crystal  space group  system  functional  remark  result
Ga₃NPAs  #8  S(As) defect (site 1 of 2), site fraction 1/6  DFT-r2SCAN  -  D(E) averaged from about 0.4 eV below to about 0.4 eV above E_F 0.087 states/eV per atom
Sr3AsSb  Pmmn  (100) surface, 7.1 Å film  DFT-PBEsol  -  calculated direct gap E_g,dir 0.148 eV
SrCu₂SnSb₂  #164  P(Sb) defect, site fraction 1/8  DFT-r2SCAN  -  D(E) averaged from about 0.4 eV below to about 0.4 eV above E_F 0.190 states/eV per atom
CdZn3Se2Te2  P3m1  -  Stillinger-Weber (force field)  without LO-TO splitting  highest Γ-point phonon frequency 309 cm-1
stannite Cu₂CdSnTe₄  -  -  rev-vdW-DF2  -  calculated largest gap near E_F 0.409 eV; calculated E_gap (HOMO-LUMO) 0.000 eV
MgPtAl  Pnma  neutral Pt vacancy, 24-atom cell  MN12-L  -  D(E) averaged from about 0.4 eV below to about 0.4 eV above E_F 0.345 states/eV per atom
Hf₂Ti₂Al₃  #65  -  DFT-r2SCAN  -  D(E) averaged from about 0.4 eV below to about 0.4 eV above E_F 0.543 states/eV per atom
La₂RhGe  #38  Rhᵢ⁰ defect, supercell size: 24 atoms  DFT-HSE06  -  D(E) averaged from about 0.4 eV below to about 0.4 eV above E_F 0.552 states/eV per atom
RuCo2Ag  P3m1  (11-20) surface, 5.3 Å film  DFT-r2SCAN  -  γ_surf 1.85 J/m^2
TiNb₅W₂Co₄  #139  -  DFT-PBEsol  -  net spin moment 0.12 μB per atom
La2SeSTe4  Amm2  sheet, 1 layer  DFT (LDA)  doubtful: it includes the strain energy of another functional's geometry  formation energy -1.27 eV/atom
NiAu₂In  -  (100) thin film, ~8 Å thick ({110} of the parent tetragonal lattice), outermost In replaced by Al  DFT-HSE06  -  calculated E_g 0.00 eV
Ti₄MnCu  #123  Ti(Cu)⁰ defect, 24-atom cell, chemical potentials of the pure elements  DFT-PBEsol  -  E_f 0.90 eV
KYIn₂Br₆  #146  Y(In)⁰ defect (site 1 of 2), supercell size: 30 atoms  DFT-PBEsol  doubtful: the run may have ended in a false, metastable or unconverged electronic or spin state  total magnetization of the cell 0.000 Bohr magnetons; maximum local spin moment 0.168 Bohr magnetons
CdSnSb2  I-42d  (110) surface, 13.8 Å film  HISS+SOC  -  calculated direct gap E_g,dir 0.979 eV
TiSnPt2Se8  C2/m  neutral Sn interstitial, 24-atom cell, from the pure elements  DFT-HSE06  doubtful: it includes the strain energy of another functional's geometry  E_f 1.19 eV